Calculated properties

As6 B4 Ga3 In1 Sb2 (space group P1); PBEsol; energy of mixing from In2B2As3Sb and Ga2B2As3Sb in the Cm structure 2.633 meV/atom